First-principles data

Calculations on the 189Os Mössbauer spectrum of PuOsB4 (Pbam) with DFT (r2SCAN) yield an Os IS (vs. 189Ir source) of -0.04 mm/s, an Os Mössbauer quadrupole coupling constant e²qQ of -4.87 mm/s, a principal component of the electric field gradient at the osmium site of -6.84 ×10²¹ V/m² and an electric field gradient asymmetry η at the osmium nucleus of 0.90.
With r2SCAN+rVV10, we obtain for osmium-189 Mössbauer spectra of NaOsH₂Br₈ (C2/m, no. 12) an Os IS (vs. 189Ir source) of 0.30 mm/s, an Os Mössbauer quadrupole coupling constant e²qQ of -4.85 mm/s, a principal component of the electric field gradient at the osmium site of -6.80 ×10²¹ V/m² and an electric field gradient asymmetry η at the osmium nucleus of 0.74.
With DFT (r2SCAN), we obtain for osmium-189 Mössbauer spectra of GdOsB₄ (Pbam, no. 55) an Os IS (vs. 189Ir source) of 0.10 mm/s, an Os Mössbauer quadrupole coupling constant e²qQ of 5.31 mm/s, a principal component of the electric field gradient at the osmium site of 7.46 ×10²¹ V/m² and an electric field gradient asymmetry η at the osmium nucleus of 0.41.